DFT results

Ga3AlBi3As (space group Pm) (on the lattice of Ga3AlSb3As) was studied in TM, where its density of states within about 0.2 eV of the Fermi level equals 0.059 states/eV per atom.

rhombohedral WNb3Ta2 (space group R-3m, no. 166) was studied in DFT-PBEsol, where its lowest optical phonon at the zone centre (negative if imaginary) equals 114.5 cm⁻¹.

Within DFT-HSE06, trigonal Sc3As2S (space group P-3m1, no. 164) is found to have an elastic constant C33 of 163.8 GPa, an elastic constant C44 of 77.46 GPa, a Poisson's ratio (Hill average) of 0.220, a longitudinal speed of sound in a polycrystal of 6.359 km/s, a transverse speed of sound in a polycrystal of 3.811 km/s and an elastic Debye temperature of 466.8 K.

Within DFT-r2SCAN, cubic Co3ZrB (space group Pm-3m, no. 221) is found to have a volume of 11.3 Å³/atom.

orthorhombic Al3GaAs3Sb (space group Pmm2, no. 25) was studied in DFT-PBEsol, where its hole mass (harmonic mean over directions) equals 0.174 m_e, its shear modulus (Hill average) equals 36.68 GPa, its Young's modulus (Hill average) equals 92.82 GPa, its Poisson's ratio (Hill average) equals 0.265 and its Vickers hardness (empirical estimate) equals 5.539 GPa.

MgSc3O (space group Pm-3m) (+4.5% shear strain between [110] and [001]) was studied in DFT-PBEsol, where its lowest optical phonon at the zone centre (negative if imaginary) equals 194.2 cm⁻¹.

monoclinic SnCa2Ba3S6 (space group C2, no. 5) was studied in DFT-r2SCAN (remark: doubtful), where its hole mass (harmonic mean over directions) equals 1.129 m_e.

BaMnSO (space group P21/m) (+2% biaxial strain in the (010) plane, other dimensions held) was studied in DFT-PBEsol (remark: doubtful: it relaxed to a cell whose proportions differ from the given one's by over 8%), where its highest zone-centre vibration of the computed cell equals 620.6 cm⁻¹, its largest spin moment on one atom equals 3.490 μB, its energy relative to the unstrained cell equals 7.400 meV/atom and its mean in-plane stress, positive in tension equals 2.949 GPa.

Within DFT-r2SCAN, tetragonal Ti2PbCaO6 (space group P4mm, no. 99) is found to have a theoretical smallest direct gap of 3.240 eV.

YTl2BiSe4 (space group P2/m) was studied in DFT-PBEsol, where its volume equals 28.4 Å³/atom.

Within EAM (force field), rhombohedral Pt2Mo3Ta3 (space group R32, no. 155) is found to have a bulk modulus of 231 GPa.

Within SevenNet-0 (machine-learned potential), orthorhombic Pd2In4MgSr (space group Immm, no. 71) is found to have a volume of 23.7 Å³/atom.

CoFeO3 (space group R3c) was studied in WC, where its largest spin moment on one atom equals 3.347 μB.

half-Heusler PtTiGe (+3% biaxial strain in the (110) plane, other dimensions held) was studied in DFT-HSE06, where its theoretical band gap equals 1.39 eV.

Within DFT-r2SCAN, orthorhombic Au2PtTi (space group Cmcm, no. 63) is found to have an energy of formation of -0.47 eV/atom.

Within DFT-PBEsol, tetragonal GaZn2Ti3 (space group P4/mmm, no. 123) is found to have a volume of 14.9 Å³/atom.

monoclinic InBi2SbTe6 (space group Cm, no. 8) was studied in rVV10, where its volume equals 34.9 Å³/atom.

Within DFT-PBEsol, Ca2Co2BSi (space group Immm) (-3% biaxial strain in the (100) plane) is found to have a lowest optical phonon at the zone centre (negative if imaginary) of 105.2 cm⁻¹.

Within DFT (LDA), Zr2MoCu (space group Fm-3m) is found to have a volume of 17.0 Å³/atom.

Within MGGAC, trigonal TiK2Cl6 (space group P-3m1, no. 164) is found to have a theoretical smallest direct gap of 2.641 eV.

orthorhombic PtCs2I2Br2 (space group Pmm2, no. 25) was studied in DFT-PBEsol, where its volume equals 44.4 Å³/atom.

Within WC, monoclinic Al2In2PSbAs2 (space group Pm, no. 6) is found to have a theoretical band gap of 0.57 eV.

Within DFT-PBEsol, In4P2AsSb (space group I-42m) is found to have a shear modulus (Hill average) of 26.69 GPa, a Young's modulus (Hill average) of 69.17 GPa, an elastic constant C11 of 80.11 GPa, an elastic constant C12 of 44.70 GPa, an elastic constant C13 of 44.53 GPa and an elastic constant C33 of 79.96 GPa.

RuCuAl6 (space group Cmmm) was studied in PET-OMAD-S (machine-learned potential), where its lowest optical phonon at the zone centre (negative if imaginary) equals 86.02 cm⁻¹.